r²SCAN run on NbVCu2Ge4 (P4mm) finished: quadrupole coupling size (V) = 3.20 MHz, highest NQR line (V) = 0.685 MHz, field gradient Vzz (Cu) = 2.10 ×10²¹ V/m², field gradient's asymmetry (Cu) = 0.05, quadrupole coupling size (Cu) = 11.2 MHz, highest NQR line (Cu) = 5.58 MHz
r²SCAN run on tetragonal ZnAuNiNb (P4mm, tetragonal) finished: quadrupole coupling size (Ni) = 1.51 MHz, highest NQR line (Ni) = 0.754 MHz, field gradient Vzz (Zn) = 0.07 ×10²¹ V/m², field gradient's asymmetry (Zn) = 0.00, quadrupole coupling size (Zn) = 0.200 MHz, highest NQR line (Zn) = 0.060 MHz
r²SCAN run on hexagonal La₁₀Ge₃Sb₃ (P6̄2m, hexagonal) finished: quadrupole coupling size (Sb) = 84.3 MHz, highest NQR line (Sb) = 24.8 MHz
r2SCAN+U run on NaMgNiAtO6 (P312) finished: quadrupole coupling size (Mg) = 5.40 MHz, highest NQR line (Mg) = 1.62 MHz, field gradient Vzz (Ni) = -0.152 ×10²¹ V/m², field gradient's asymmetry (Ni) = 0.13, quadrupole coupling size (Ni) = 0.597 MHz, highest NQR line (Ni) = 0.299 MHz